- RbRuI3 (space group P6_3/mmc, no. 194): DFT-r2SCAN mass per unit volume 5.12 g cm⁻³, energy above the lowest-energy combination of other phases 110 meV per atom, energy of cohesion 2.83 eV per atom
- CsCl-type ZrRu: DFT-r2SCAN bulk modulus K 193 GPa
- PdAl2S4 (space group P4_2/mcm, no. 132): r²SCAN+rVV10 E_f -1.0 eV per atom
- Zr6FeBi2 (space group P-62m, no. 189): DFT-r2SCAN E_f -0.3 eV per atom
- MnBe2P2 (space group P4_2/nmc, no. 137): r²SCAN+rVV10 mass per unit volume 2.97 g cm⁻³, energy above the lowest-energy combination of other phases 34 meV per atom, energy of cohesion 4.05 eV per atom
- CsCdAlTe3 (space group P222_1, no. 17): DFT-HSE06 calculated min. direct gap 2.10 eV
- La2ZnO2Cl4 (space group P-4m2, no. 115): r²SCAN+rVV10 rigidity modulus 25 GPa, tensile modulus 64 GPa
- Ruddlesden-Popper Sr2FeO4: DFT-r2SCAN (remark: the magnetic order is undecided) total magnetic moment per atom 0.5 μB per atom